DFT results

rev-vdW-DF2 run on NbAuAl2 (space group #123) finished: density of electronic states g(E) within roughly 0.2 eV on either side of the Fermi level = 0.380 states/eV per atom, average Fermi velocity = 4.920 10⁵ m/s
MS2 run on IrPt2 (space group #139) finished: density of electronic states g(E) within roughly 0.2 eV on either side of the Fermi level = 1.671 states/eV per atom, average Fermi velocity = 3.806 10⁵ m/s
GGA-PBEsol run on Sc3AsS2 (space group #164) finished: density of electronic states g(E) within roughly 0.2 eV on either side of the Fermi level = 0.434 states/eV per atom, G_Hill = 60.09 GPa, aggregate Young's modulus Y (VRH) = 150.8 GPa, elastic tensor component C11 = 177.7 GPa, elastic tensor component C12 = 54.61 GPa, elastic tensor component C13 = 74.86 GPa
GGA-PBEsol run on Sc2AgGa3 (space group #25), at 12 GPa finished: density of electronic states g(E) within roughly 0.2 eV on either side of the Fermi level = 0.541 states/eV per atom
r2SCAN meta-GGA run on CoNiCd2 (space group P4/mmm) finished: density of electronic states g(E) within roughly 0.2 eV on either side of the Fermi level = 0.738 states/eV per atom, average Fermi velocity = 2.746 10⁵ m/s
r2SCAN meta-GGA run on Na3BiSe4 (space group Cmmm) (remark: doubtful: it relaxed to a cell whose proportions differ from the given one's by over 8%) finished: density of electronic states g(E) within roughly 0.2 eV on either side of the Fermi level = 0.649 states/eV per atom
r2SCAN meta-GGA run on Zr4AgCu (space group #97) finished: density of electronic states g(E) within roughly 0.2 eV on either side of the Fermi level = 1.265 states/eV per atom, polarization-averaged intraband plasma energy = 3.312 eV, Drude ħω_p (ab-plane component) = 3.345 eV, ω_p ∥ c = 3.248 eV, direction-averaged ρλ = 12.01 10⁻¹⁶ Ω m², product of resistivity and electron mean free path in the ab plane = 11.86 10⁻¹⁶ Ω m²
vdW-DF-cx run on Ru2Ir (space group #194) finished: density of electronic states g(E) within roughly 0.2 eV on either side of the Fermi level = 0.813 states/eV per atom
DFT-LDA run on RuNiPt2 (space group Fm-3m), on the lattice of RuNiAl2 finished: density of electronic states g(E) within roughly 0.2 eV on either side of the Fermi level = 1.405 states/eV per atom, average Fermi velocity = 2.718 10⁵ m/s, spin polarization near E_F = -11.03 %, largest local spin magnetic moment μ_spin = 0.772 μB
HSE06 hybrid DFT run on VPd2Zn (space group #123), on the lattice of VNi2Zn finished: density of electronic states g(E) within roughly 0.2 eV on either side of the Fermi level = 0.321 states/eV per atom, average Fermi velocity = 6.664 10⁵ m/s
rVV10 run on Sr2CuZn (space group #160) finished: density of electronic states g(E) within roughly 0.2 eV on either side of the Fermi level = 0.656 states/eV per atom, average Fermi velocity = 5.061 10⁵ m/s
rSCAN run on CaCu2In (space group #225) finished: density of electronic states g(E) within roughly 0.2 eV on either side of the Fermi level = 0.439 states/eV per atom, average Fermi velocity = 7.682 10⁵ m/s